Arsenic dissolved at low concentration in rock-salt MnN was studied in DFT-r2SCAN, where its N-site substitutional solution enthalpy of As equals 3.16 eV, its N-site substitutional solution enthalpy of As at solute saturation equals 3.48 eV and its relaxation volume of As on the N site equals 15.8 Å³.